Calculated properties

Within ωB97X-D3(BJ), the gas-phase ligand exchange MoHCp(CO)3 + AlCl3 → MoCpCl(CO)3 + AlHCl2 is found to have a newly formed Mo–Cl bond distance in product 1 of 2.48 angstrom, a Mayer bond index for the Mo-Cl bond formed in the first product of 0.94, a Hirshfeld charge of Mo in the first product of 0.35 e, a new Al–H bond length in the second product of 1.56 angstrom, a Mayer bond order (MBO) of the newly formed Al–H bond in the second product of 0.96 and a Hirshfeld charge of the aluminum atom in the second product of 0.54 e.

Within DD-r²SCAN + one-dimensional multiphonon theory with HSE06 coupling, a pair made of P replacing Si and a H interstitial (P_Si–H_i) in alpha-quartz silica (total magnetic moment 1 μB for q = -1 and 0 μB for q = -2, metastable configuration at q = -2) (remark: one charge is never the lowest (negative U); a lower electronic state was found; the pair isn't bound at some charges; one vibration describes it poorly; the repulsion is overstated; such values missed their lab check badly, and real capture can be far faster) is found to have a direct multiphonon electron capture cross-section at 300 K, charge state -1 of 1.7e-24 cm².

The reaction Al-N + CH3OH → Al-OCH3 + H-N of one molecule with one Al-N bond in AlN glass (at one 1.9 Å bond picked for a low transition state, with the attacked Al bonded to 4 N, and the leaving N to 5 Al at angles of 85°, 96°, 104° and 133° to the bond) was studied in r²SCAN+rVV10 (remark: this method missed its lab check on reaction energies; a learned potential made the glass; other bonds change too; the search is unsure in glasses with a metal; the attacked bond doesn't fully break), where its reaction free energy (25 °C, 1 bar of each gas) equals 3.36 eV, its reaction free energy (400 °C, 1 bar of each gas) equals 4.17 eV and its reaction free energy (900 °C, 1 bar of each gas) equals 5.21 eV.

gaseous SrMe2 (name: dimethylstrontium) was studied in binary-encounter-Bethe (BEB) theory on G0W0 levels//ωB97X-D3(BJ) (remark: not checked against measurements), where its total ionisation cross section σ_ion for 50 eV electrons equals 13.3 Å², its total ionisation cross section σ_ion for 70 eV electrons equals 13.1 Å², its total ionisation cross section σ_ion for 100 eV electrons equals 12.0 Å², its total ionisation cross section σ_ion for 200 eV electrons equals 8.75 Å², its total ionisation cross section σ_ion for 500 eV electrons equals 4.83 Å² and its total ionisation cross section σ_ion for 1000 eV electrons equals 2.85 Å².